Calculations on the Ca_{Al}-Cu_{i} complex in alpha-alumina [R-3c, No. 167] (charge -1, spin 1/2, about C3 symmetry, nucleus: Cu with 6 O at 2.10 to 2.24 Å and 1 Al at 2.14 Å, part of the defect, 2.14 Å from the atom with the most spin) with PBEsol on HSE06 geometries (remark: not checked against measurements; this charge is never the stable one) yield a copper-63 quadrupolar coupling constant of -25.0 MHz.